Computed values

According to r2SCAN on HSE06 geometries, a complex of Zn on a lattice site and Ga on a lattice site (Zn_Si–Ga_Si) in diamond cubic silicon (charge 0, spin 1/2, about Cs symmetry, nucleus: Si with 3 Si at 2.32 to 2.36 Å and 1 Zn at 2.39 Å, with the most spin, mean of 2 alike) (remark: probably depends on the cell's size) has a net spin on the atom (in its Voronoi cell) of 0.105 electrons.